Simulation summary

* Ga$_{2}$Al$_{2}$NP$_{3}$ (R3m), (11$\bar{2}$0) surface plane, film 5.5 angstroms in thickness: PBEsol specific surface energy 0.79 J/m²